| Compound | Symmetry | System | Functional | Remark | Result |
|---|---|---|---|---|---|
| bare rutile SnO2(110) | - | ordered monolayer of the thiol C11H24OS (R-SH → RS* + H*, R = 11-hydroxyundecyl, H* on a surface anion), 4.66 molecules per nm², 2 per cell | rev-vdW-DF2 | sensitive to the slab's thickness | number of gauche defects in the chains 0 per cell; average number of bonds between adsorbate and surface, N_b 1 per molecule; average adsorbate–substrate bond length d(S–Sn) 2.54 Å |
| NH3* + O* → NH2* + OH* on Pt(111) | - | - | optB88-vdW//rev-vdW-DF2 | not checked against measurements | ΔE_rxn (species adsorbed separately) 0.61 eV |
| amorphous Ga-Zn mixed oxide with a molar Ga-to-Zn ratio of 2:1 | - | Ga atom (bonded to 4 O at 1.82 to 1.90 Å) (the lower in coupling of 2 such), defect-free, quenched sample 4 | LAK on r2SCAN geometries | such values missed their lab check; a learned potential made the glass | C_Q (e²qQ/h) of ⁷¹Ga -16.7 MHz |
| bilayer of H-WSTe (S-W-Te from the bottom) on H-WSTe (Te-W-S from the bottom) midway between AbA BcB and AbA CaC stacking | - | sites lettered from the bottom, anions in capitals | rev-vdW-DF2 in Quantum ESPRESSO on VASP's geometries | not checked against measurements; sensitive to the choice of valence shells | total energy referenced to the AbA BcB-stacked structure 18.13 meV per unit cell |
| first TS on the Si–Ge cleavage pathway for water attack on the SiGe model cluster SiH2(GeH3)-GeH3 in aqueous solution | - | 6 further explicit waters, in pure water, associative path; at this point: Si-O forms and 2 H transfers | B3LYP-D4/C-PCM | - | interatomic distance r(Si-Ge) for the bond to the departing group 2.392 Å; unsigned wavenumber of the imaginary mode 511 1/cm; d(Si–O) of the forming bond 1.898 Å; ∠(incoming group···central atom–leaving group) 95 deg |
| otherwise H-passivated Si(110) surface | - | reaction C2H2(g) → C2H2* (addition to dangling bonds; one C atom bonds to each site) at two top atoms that face each other across a trough (bare Si and bare Si), 1.25 nm² cell | HSE06-D3(BJ)//r2SCAN+rVV10 | not checked against measurements | adsorption energy of the reactant before it reacts (negative values mean binding) -0.21 eV; reaction energy from separated reactants to product -3.10 eV |
| Ge(001) surface with a 2×1 surface unit cell and H termination | - | neutral In atom on Ge's site, 1.28 nm² cell | r2SCAN+rVV10 | this method missed its lab check | E(top layer) − E(layer 9) -0.09 eV; energy of the atom in the second layer relative to the ninth layer -0.08 eV; energy of the atom in the third layer between the dimer rows relative to the ninth layer -0.35 eV; third-layer segregation energy under a dimer row, referenced to the ninth layer, negative if favourable 0.33 eV; energy of the atom in the fourth layer between the dimer rows relative to the ninth layer -0.15 eV; segregation energy to the 4th atomic layer from the 9th, under a dimer row (negative = energetically favored) 0.30 eV |
| alpha-aluminum(III) oxide | R-3c | complex of a Mg-on-Al substitution and a F-on-O substitution (Mg_Al–F_O), charge -1, spin 1/2, about C1 symmetry, nucleus: Al with 5 O at 1.83 to 2.00 Å, 2.69 Å from the atom with the most spin | HSE06 | this charge is never the stable one; the isotropic part lacks core polarization | ²⁷Al isotropic hyperfine coupling constant 208 MHz; b(²⁷Al) = (A_∥ − A_iso)/2 10.4 MHz |